polar orthorhombic (Pca21) HfO2 with V on 6.25% of the cation sites and N on 3.12% of the anion sites, stress-free, one quasi-random Hf30V2O62N2 cell, uniform polarization reversal with oxygen crossing the cation planes, through Pbcm
functional: r2SCAN
remark: not checked against measurements
energy barrier for polarization reversal: 165.3 meV per formula unit
ΔE between final and initial polarization states, E_final − E_initial, with dopants kept on their original sites: 0.1 meV per formula unit
Ps along c (ΔP/2): 73.8 μC/cm2

GaN (wurtzite), La content 16.7% of cation sites, (0001) film, biaxial strain ε = 0%, one Ga₄₀La₈N₄₈ quasirandom cell, lowest-lying unconstrained +P to −P path found, 48 f.u.
functional: LDA
remark: not checked against measurements
energy barrier for polarization reversal: 71.2 meV per formula unit

wurtzite AlN with Lu on 16.7% of the cation sites, (0001) film at +2% biaxial strain, one quasi-random Al40Lu8N48 cell, lowest unconstrained path found for polarization reversal in 48 formula units
functional: HSE06 on r²SCAN+rVV10 geometries
remark: not checked against measurements
energy barrier for polarization reversal: 63.8 meV per formula unit

wurtzite Al0.67Sc0.33N with Ga on 8.33% of the cation sites, (0001) film at -3% biaxial strain, one quasi-random Al28Sc16Ga4N48 cell, lowest unconstrained path found for polarization reversal in 48 formula units
functional: HSE06 on r²SCAN+rVV10 geometries
remark: not checked against measurements
energy barrier for polarization reversal: 64.0 meV per formula unit

Hf₀.₅Zr₀.₅O₂:Zn (Pca2₁, 6.25% cation-site substitution, 3.12% of O sites vacant for charge balance), 0 GPa, one Hf₁₅Zr₁₅Zn₂O₆₂ quasirandom supercell, lowest of the unconstrained ferroelectric switching paths found, 32 formula units
functional: r²SCAN+rVV10
remark: not checked against measurements
energy barrier for polarization reversal: 25.2 meV per formula unit

ZrO₂:Gd (Pca2₁, 6.25% cation-site substitution, 1.56% of O sites vacant for charge balance), (111) film, biaxial strain ε = +2%, one Zr₃₀Gd₂O₆₃ quasirandom cell, lowest-lying unconstrained +P to −P path found, 32 f.u.
functional: r2SCAN
remark: not checked against measurements
energy barrier for polarization reversal: 1.7 meV per formula unit

Hf₀.₅Zr₀.₅O₂ (polar orthorhombic, Pca2_1) with Al on 6.25% of cation sites and O-site vacancies of which 1.56% of O sites are compensating and 1.56% uncompensated, 0 GPa, one Hf₁₅Zr₁₅Al₂O₆₂ quasirandom supercell, spatially uniform +P to −P switching, cross-plane oxygen motion through Pbcm
functional: HSE06 on r²SCAN+rVV10 geometries
remark: not checked against measurements
energy barrier for polarization reversal: 170.9 meV per formula unit

titanium-doped Hf₀.₅Zr₀.₅O₂ in the polar Pca2_1 phase, Ti on 6.25% of cation sites, 0 GPa, one Hf₁₅Zr₁₅Ti₂O₆₄ quasirandom supercell, spatially uniform +P to −P switching, cross-plane oxygen motion through Pbcm
functional: r2SCAN
remark: not checked against measurements
energy barrier for polarization reversal: 148.5 meV per formula unit
ΔE between final and initial polarization states, E_final − E_initial, with dopants kept on their original sites: 0.5 meV per formula unit
Ps along c (ΔP/2): 70.5 μC/cm2

HfO₂ in the polar orthorhombic Pca2_1 structure with Y replacing 12.5% and Ce replacing 6.25% of the cations, charge-balanced by vacancies on 3.12% of the O sites, 0 GPa, one Hf₂₆Y₄Ce₂O₆₂ quasirandom supercell, spatially uniform +P to −P switching, cross-plane oxygen motion through Pbcm
functional: PBEsol
remark: not checked against measurements; the polar phase is strongly distorted
energy barrier for polarization reversal: 205.4 meV per formula unit
ΔE between final and initial polarization states, E_final − E_initial, with dopants kept on their original sites: 12.6 meV per formula unit
Ps along c (ΔP/2): 81.6 μC/cm2

polar orthorhombic (Pca21) ZrO2 with La on 3.12% of the cation sites, Ga on 3.12% of the cation sites and compensating vacancies on 1.56% of the O sites, stress-free, one quasi-random Zr30LaGaO63 cell, uniform polarization reversal through the tetragonal structure
functional: PBEsol
remark: not checked against measurements
energy barrier for polarization reversal: 23.7 meV per formula unit
ΔE between final and initial polarization states, E_final − E_initial, with dopants kept on their original sites: 16.6 meV per formula unit
Ps along c (ΔP/2): 48.0 μC/cm2

wurtzite ZnO with Li on 4.17% of the cation sites and Ga on 4.17% of the cation sites, stress-free, one quasi-random Zn44Li2Ga2O48 cell, lowest unconstrained path found for polarization reversal in 48 formula units
functional: r2SCAN
remark: not checked against measurements
energy barrier for polarization reversal: 57.2 meV per formula unit

Hf₀.₅Zr₀.₅O₂:Al (Pca2₁, 6.25% cation-site substitution, 1.56% of O sites vacant for charge balance), biaxially strained (-2%) (001) film, single Hf₁₅Zr₁₅Al₂O₆₃ SQS, coherent polarization reversal, O-crossing path through Pbcm (cation planes traversed)
functional: HSE06 on r²SCAN+rVV10 geometries
remark: not checked against measurements
energy barrier for polarization reversal: 145.9 meV per formula unit

ZrO₂:Sc (Pca2₁, 6.25% cation-site substitution, 1.56% of O sites vacant for charge balance), (111) film, biaxial strain ε = +3%, one Zr₃₀Sc₂O₆₃ quasirandom cell, lowest-lying unconstrained +P to −P path found, 32 f.u.
functional: LDA
remark: not checked against measurements; the polar phase is strongly distorted; its saddle is one of uniform reversal
energy barrier for polarization reversal: 12.0 meV per formula unit

polar orthorhombic (Pca21) HfO₂, (101) film, biaxial strain ε = -1%, lowest-lying unconstrained +P to −P path found, 32 f.u.
functional: HSE06 on r²SCAN+rVV10 geometries
remark: not checked against measurements
energy barrier for polarization reversal: 65.6 meV per formula unit

polar orthorhombic (Pca21) HfO2 with Ce on 6.25% of the cation sites, (001) film at -2% biaxial strain, one quasi-random Hf30Ce2O64 cell, uniform polarization reversal through the tetragonal structure
functional: HSE06 on r²SCAN+rVV10 geometries
remark: not checked against measurements
energy barrier for polarization reversal: 67.1 meV per formula unit

wurtzite Al₀.₆₇Sc₀.₃₃N with substitutional Zn on 18.8% of cations, charge-compensated by N vacancies on 6.25% of the N sublattice, 0 GPa, one Al₂₃Sc₁₆Zn₉N₄₅ quasirandom supercell, lowest of the unconstrained ferroelectric switching paths found, 48 formula units
functional: LDA
remark: not checked against measurements
energy barrier for polarization reversal: 14.6 meV per formula unit